Simulation summary

Within HSE06 hybrid DFT, aluminum at the zirconium position (Al_Zr) in baddeleyite (zirconium oxide) (charge state -1) is found to have a spring constant for stretching between aluminum and the 3rd closest oxygen atom of 0.8 eV/Å².